r2SCANh predicts that CoAsO4 in I4_1md has a calculated band gap of 2.73 eV. r2SCAN gives Y5ScFe12Os6B12 in R-3m a calculated band gap of 0.00 eV. r2SCAN gives NaZnP(0001) in P6_3/mmc (remark: may be polar) a surface formation energy of 0.92 J m-2. r2SCAN+rVV10 gives Ag2ZnSnS3 in Cm a magnetic moment per atom of 0.00 μ_B/atom. r2SCAN gives Co5Pd3 in R-3m a V/N of 12.6 Å^3/atom. Measurements on MoF3 (R-3c) find an ordered moment of 3 μB (distorted ReO3 type, for Mo). r2SCAN+U gives molybdenum(III) fluoride (MoF3) in R-3c a maximum magnetic moment on an individual atom of 1.75 μB, a magnetization of 0.00 T and an energy change from FM to the most stable non-FM ordering of -12 meV per magnetic atom. As measured, HfC (Fm-3m) has a density of 12.7 g/cm³ (ceramic, 298 K) and a cohesive energy of 7.985 eV per atom (NaCl-type). r2SCAN predicts that rock-salt hafnium monocarbide in Fm-3m has a density of 12.66 g cm⁻³, a ΔE vs. competing phases of -79 meV atom⁻¹, a cohesive energy per atom of 8.07 eV atom⁻¹ and an electronic DOS g(EF) of 0.12 per eV per atom. r2SCAN predicts that BaCaPd2O5 in P2_1/m has a density of 6.41 g cm⁻³, a ΔE vs. competing phases of 125 meV atom⁻¹ and a cohesive energy per atom of 4.62 eV atom⁻¹. r2SCAN gives CaNb2S6 in P-1 a magnetic moment per atom of 0.00 μ_B/atom. r2SCAN+U gives LiMgZnCoMn2O8 in P43 (remark: the magnetic order is undecided) a magnetic moment per atom of 0.43 μ_B/atom. r2SCAN gives the (0001) surface of dichromium tritelluride (Cr2Te3) in P-31c a work function Φ of 4.68 eV. r2SCAN+rVV10 gives W2AuP3 in P-6m2 a density of 11.13 g cm⁻³, a cohesive energy per atom of 5.57 eV atom⁻¹ and an electronic DOS g(EF) of 0.505 per eV per atom. r2SCAN+rVV10 predicts that AgGaSnO2 in P-3 has a density of 7.42 g cm⁻³, a ΔE vs. competing phases of 90 meV atom⁻¹, a cohesive energy per atom of 4.35 eV atom⁻¹ and an electronic DOS g(EF) of 0.11 per eV per atom. r2SCAN predicts that Pd2AuGaO5 in P2_1/m has a V/N of 12.3 Å^3/atom. r2SCAN+rVV10 predicts that RuSiO5 in P2 has a magnetic moment per atom of 0.07 μ_B/atom. r2SCAN predicts that Sc3GaO4 in P-1 has a V/N of 12.8 Å^3/atom.